Computed values

Ba2YInSe5 [Cmc21] (+0.5% equibiaxial strain in (001)) was studied in GGA-PBEsol, where its harmonic mean of the directional hole effective masses equals 0.447 mₑ, its energy relative to the unstrained structure equals 0.252 meV per atom and its mean in-plane stress σ∥ (positive = tensile) equals 0.307 GPa. Within GGA-PBEsol, ordered KO3Br0.5Cl0.5 [R3m] (uniaxial strain ε = +3.6% along [1-100]) is found to have a harmonic mean of the directional hole effective masses of 2.348 mₑ, an energy relative to the unstrained structure of 1.874 meV per atom and a tension-positive uniaxial stress of 0.943 GPa. AgInSeS [I212121] (lattice fixed to that of AgGaSeS) was studied in GGA-PBEsol (remark: doubtful: the gap is so narrow that the bands may be inverted), where its harmonic mean of the directional hole effective masses equals 0.129 mₑ. Within PW91, beta-trigermanium tetranitride [P63/m] (+3% equibiaxial strain in (0001)) (remark: doubtful) is found to have a harmonic mean of the directional hole effective masses of 2.581 mₑ. Cu4ClI3 [Cm] (+3.6% shear strain between [001] and [010]) was studied in GGA-PBEsol, where its harmonic mean of the directional hole effective masses equals 0.518 mₑ, its energy relative to the unstrained structure equals 1.426 meV per atom and its shear stress equals 0.527 GPa. Within vdW-DF, Cu3BrI2 [Cc] is found to have a harmonic mean of the directional hole effective masses of 0.596 mₑ, a modulus of rigidity (Hill average) of 7.05 GPa, a Hill Young's modulus EH of 19.93 GPa, an ω_max(Γ) of the simulation cell of 149.2 cm-1 and an energy per atom referenced to the Imm2 atomic arrangement of -0.207 meV per atom. Within GGA-PBEsol, Ca3O2Se [P-3m1] is found to have a harmonic mean of the directional hole effective masses of 0.516 mₑ, a modulus of rigidity (Hill average) of 53.33 GPa, a Hill Young's modulus EH of 131.9 GPa, a c11 of 147.3 GPa and a c12 of 54.10 GPa. ordered ZnS0.625Se0.375 [P3m1] (+2% [1-100] uniaxial strain, lateral dimensions fixed) was studied in r²SCAN, where its harmonic mean of the directional hole effective masses equals 0.462 mₑ, its energy relative to the unstrained structure equals 2.857 meV per atom and its tension-positive uniaxial stress equals 2.313 GPa. BaSrTi2O6 [P4/mmm] (-1.5% biaxial strain in the (110) plane, other dimensions held) was studied in GGA-PBEsol, where its harmonic mean of the directional hole effective masses equals 1.102 mₑ, its energy relative to the unstrained structure equals 8.523 meV per atom and its mean in-plane stress σ∥ (positive = tensile) equals -7.209 GPa. ordered In0.5Al0.5YN2 [P3m1] (-1% equibiaxial strain in (0001)) was studied in GGA-PBEsol, where its harmonic mean of the directional hole effective masses equals 0.445 mₑ, its energy relative to the unstrained structure equals 1.593 meV per atom and its mean in-plane stress σ∥ (positive = tensile) equals -1.609 GPa. LiGaF4 [R-3m] was studied in LDA (remark: doubtful), where its harmonic mean of the directional hole effective masses equals 3.075 mₑ. GeSi3O8 [Cmmm] was studied in GGA-PBEsol, where its harmonic mean of the directional hole effective masses equals 1.242 mₑ.